Formula & System & Functional & Remark & Maximum O-C bond length within the adsorbate [Å] & Copper–oxygen bond length in the adsorbate [Å] & Maximum C-F bond length within the adsorbate [Å] \\
\hline
Cu(hfac)(vtms) adsorbed on Al-terminated θ-CuAl2(001) precovered with 1.6 hfac per nm² & 1.83 nm² cell, hfac: hexafluoroacetylacetonate, vtms: vinyltrimethylsilane, SiC5H12 & rev-vdW-DF2 & the surface itself rearranges; the layer rearranges into a higher form than its reference, and a lower one may exist & 1.42 & 2.06 & 1.37 \\